Simulation summary

Calculations on LiCd2SbTe (space group P3m1) (temperature: 600) with PET-MAD, anharmonic (SCPH), on a structure that the potential relaxed and DFT didn't yield a lowest static frequency in the superlattice at 600 K by SCPH in a learned potential of -13 cm⁻¹, a static frequency of the softest mode that doubles the cell at 600 K by SCPH in a learned potential of -11 cm⁻¹, a static frequency of the lowest optical mode at Γ at 600 K by SCPH in a learned potential of 18 cm⁻¹, a static frequency of the lowest optical mode at Γ, if it's polar, at 600 K by SCPH in a learned potential of 18 cm⁻¹, an anharmonicity σ at 600 K by SCPH in a learned potential of 0.59 and a temperature from which it is stable by SCPH in a learned potential of 1020 K.